Calculated properties

formula	space group	case	functional	remark	result
LaSb2	P4/nmm	-	N12	-	volume per atom 28.8 Å^3/atom
TaPt$_2$Ni	Pmmn	(100) surface plane, thickness t = 8.8 Å	HSEsol+SOC	-	calculated VBM–CBM gap 0.00 eV
Hf6GaBi2	P-62m	-	PET-OMAD-S (machine-learned potential)	-	E$_{form}$ -0.31 eV/atom
CaAlAsO	P6$_3$mc	(11$\bar{2}$0) surface plane, thickness t = 5.8 Å	LDA	-	ionisation energy 4.69 eV
La6As2S	C2/m	-	r2SCAN+rVV10	-	near-Fermi-level density of states (DOS, window half-width ≈ 0.4 eV) 0.943 states/eV per atom
SrCa$_2$Zn$_2$Si$_2$	R$\bar{3}$m	-	MACE-MPA-0 (machine-learned potential)	-	volume per atom 26.7 Å^3/atom
La3Rh4Ga2	C2/m	-	PBEsol	-	E$_{form}$ -0.74 eV/atom
Rh5Ni4	I4/mmm	(001) surface, 5.5 Å film	HSE06	doubtful	work function φ 4.38 eV
Sr$_3$Al$_3$Ge$_2$SbO$_{14}$	P321	silver substituting for strontium (Ag$_\text{Sr}$), 1/6 substitution	PBEsol+SOC	-	total magnetization of the cell 0.982 Bohr magnetons; largest atomic spin magnetic moment 0.346 Bohr magnetons; maximum absolute local orbital moment 0.069 Bohr magnetons
TlAlI$_4$	P2$_1$/c	neutral interstitial helium atom (He$_\text{i}$), supercell of 24 atoms	r2SCAN	-	calculated largest gap near E$_F$ 3.883 eV; calculated energy separation between the highest filled and lowest empty states 3.883 eV
BaGa$_2$Ge$_2$	Cmcm	neutral barium monovacancy (V$_\text{Ba}$), supercell of 30 atoms	HSE06	-	near-Fermi-level density of states (DOS, window half-width ≈ 0.4 eV) 0.187 states/eV per atom
Rb$_2$NiCl$_5$	I4mm	(100) surface plane, thickness t = 17.6 Å	PBEsol	-	conduction band minimum below the vacuum level 5.80 eV
Zr$_3$Nb$_2$MoN$_6$	P$\bar{6}$m2	tungsten substituting for niobium (W$_\text{Nb}$), 1/8 substitution	HISS	-	near-Fermi-level density of states (DOS, window half-width ≈ 0.4 eV) 0.297 states/eV per atom
NaCaLuH$_6$	P$\bar{6}$	neutral interstitial helium atom (He$_\text{i}$), vs. pure elements, 27 atoms/cell	HSE06	-	formation energy 0.76 eV
palladium(II) selenite	-	two-dimensional (2D) nanosheet	HISS	-	ionisation energy 6.79 eV
Hf$_2$TaS$_4$Se$_2$	P3m1	neutral sulfur monovacancy (V$_\text{S}$) (site 2 of 4), vs. pure elements, 36 atoms/cell	r2SCAN+rVV10	-	formation energy 2.98 eV